Simulation summary

Task: estimate the DFT (PBEsol) result for a two-dimensional structure of Hf2Sn2TeS3Se4 (remark: doubtful: the gap is so narrow that the bands may be crossed or inverted).
Answer: calculated band gap 0.11 eV

Task: estimate the DFT (PBEsol) result for tetragonal Ba2MnCoO6 (P4/mmm, no. 123).
Answer: lattice constant a 3.838 Å, lattice parameter c 7.931 Å, D_calc 6.885 g/cm³ and ⟨d_NN⟩ 2.073 Å